Calculated properties

At the r2SCAN+rVV10 level, rhombohedral ScYAsTe in R3m, #160 shows a wavelength (dip in reflectance) of 530 nm and a reflectance (dip in reflectance) of 32 %. According to r2SCAN+rVV10, hexagonal Pd2Ba2SbAs in P-6m2, #187 has a wavelength (dip in reflectance) of 400 nm and a reflectance (dip in reflectance) of 19 %. According to r2SCAN, tetragonal Ti-Pd-Zn compound Ti4Pd4Zn in I4/mmm, #139 has a wavelength (dip in reflectance) of 670 nm and a reflectance (dip in reflectance) of 51 %. At the r2SCAN level, hexagonal GaTi4SiN2 in P-6m2, #187 shows a wavelength (dip in reflectance) of 610 nm and a reflectance (dip in reflectance) of 51 %. At the r2SCAN level, orthorhombic Nb-Ru-Ir compound Nb2Ru5Ir in Pbam, #55 shows a wavelength (dip in reflectance) of 610 nm and a reflectance (dip in reflectance) of 58 %. At the r2SCAN level, cubic Sr-Pt-Sn compound SrPt4Sn12 in Im-3, #204 shows a wavelength (dip in reflectance) of 630 nm and a reflectance (dip in reflectance) of 48 %. At the r2SCAN level, tetragonal calcium iridium carbide (Ca2IrC) in P4/mmm, #123 shows a wavelength (dip in reflectance) of 470 nm and a reflectance (dip in reflectance) of 30 %. At the r2SCAN level, SrAl3Ge in I4mm shows a wavelength (dip in reflectance) of 700 nm and a reflectance (dip in reflectance) of 55 %. According to r2SCAN, Ti2Ni2Cu2InAl in P-4m2 has a wavelength (dip in reflectance) of 440 nm and a reflectance (dip in reflectance) of 42 %. According to r2SCAN, orthorhombic Nb-V-Mo compound NbV4Mo3 in Pmmm, #47 has a wavelength (dip in reflectance) of 420 nm and a reflectance (dip in reflectance) of 55 %. According to r2SCAN, cubic Zr-Co-Ga compound Zr4CoGa12 in Im-3m, #229 has a wavelength (dip in reflectance) of 400 nm and a reflectance (dip in reflectance) of 50 %. According to r2SCAN, monoclinic Ca-Zn-Sn compound CaZn2Sn2 in P21/m, #11 has a wavelength (dip in reflectance) of 620 nm and a reflectance (dip in reflectance) of 53 %. At the r2SCAN level, cubic Y-Sc-Rh compound YScRh2 in Fm-3m, #225 shows a wavelength (dip in reflectance) of 430 nm and a reflectance (dip in reflectance) of 28 %. At the r2SCAN level, hexagonal Sc-Cu-Al compound ScCuAl in P-62m, #189 shows a wavelength (dip in reflectance) of 570 nm and a reflectance (dip in reflectance) of 52 %. According to r2SCAN, CaCo2BP in I4mm has a wavelength (dip in reflectance) of 390 nm and a reflectance (dip in reflectance) of 33 %. According to r2SCAN, orthorhombic Ba-Ga-Sn compound Ba2Ga3Sn in Pmm2, #25 has a wavelength (dip in reflectance) of 520 nm and a reflectance (dip in reflectance) of 36 %. According to r2SCAN+rVV10, BaAuSb in P63/mmc has a wavelength (dip in reflectance) of 400 nm and a reflectance (dip in reflectance) of 33 %. At the r2SCAN level, tetragonal Sr-Mg-Pt compound SrMg2Pt2 in I4/mmm, #139 shows a wavelength (dip in reflectance) of 650 nm and a reflectance (dip in reflectance) of 45 %. According to r2SCAN, tetragonal Sr-Mg-Pt-Zn compound Sr2MgPt3Zn4 in P-4m2, #115 has a wavelength (dip in reflectance) of 700 nm and a reflectance (dip in reflectance) of 63 %. At the r2SCAN level, hexagonal lanthanum palladium germanide (La2Pd6Ge3) in P-62m, #189 shows a wavelength (dip in reflectance) of 580 nm and a reflectance (dip in reflectance) of 52 %. At the r2SCAN level, Rb5Au2Te in I4/mcm shows a wavelength (dip in reflectance) of 660 nm and a reflectance (dip in reflectance) of 8 %. At the r2SCAN level, monoclinic Ni-Sn compound Ni2Sn5 in C2/c, #15 shows a wavelength (dip in reflectance) of 460 nm and a reflectance (dip in reflectance) of 65 %. At the r2SCAN level, orthorhombic Sc-Pd-Pt compound Sc6Pd5Pt in Immm, #71 shows a wavelength (dip in reflectance) of 440 nm and a reflectance (dip in reflectance) of 19 %. At the r2SCAN level, orthorhombic magnesium rhodium phosphide (MgRh2P) in Pnma, #62 shows a wavelength (dip in reflectance) of 410 nm and a reflectance (dip in reflectance) of 35 %. According to r2SCAN, Zr3CN2 in P-3m1 has a wavelength (dip in reflectance) of 480 nm and a reflectance (dip in reflectance) of 15 %. According to r2SCAN+rVV10, tetragonal copper zinc tin selenide (CuZn2SnSe4) in I-42m, #121 has a wavelength (dip in reflectance) of 590 nm and a reflectance (dip in reflectance) of 20 %. According to r2SCAN, tetragonal barium copper germanide (BaCu2Ge2) in P4/nmm, #129 has a wavelength (dip in reflectance) of 460 nm and a reflectance (dip in reflectance) of 29 %. According to r2SCAN, monoclinic Sr-Zn-Ga compound Sr3Zn2Ga4 in C2/m, #12 has a wavelength (dip in reflectance) of 470 nm and a reflectance (dip in reflectance) of 23 %. At the r2SCAN level, YMgPdAu in F-43m shows a wavelength (dip in reflectance) of 420 nm and a reflectance (dip in reflectance) of 27 %. According to r2SCAN+rVV10, tetragonal TlSr4Sb3O in I4/mcm, #140 has a wavelength (dip in reflectance) of 510 nm and a reflectance (dip in reflectance) of 33 %. At the r2SCAN level, orthorhombic Y-Rh-Pt compound Y2RhPt5 in Pbam, #55 shows a wavelength (dip in reflectance) of 630 nm and a reflectance (dip in reflectance) of 44 %. According to r2SCAN+rVV10, tetragonal Rh-Au-Bi compound RhAuBi4 in P4/mmm, #123 has a wavelength (dip in reflectance) of 520 nm and a reflectance (dip in reflectance) of 56 %.